MoSeTe (P-3m1) was studied in HSE06, where its calculated widest gap near the Fermi level equals 0.822 eV and its calculated gap between filled and empty levels equals 0.822 eV.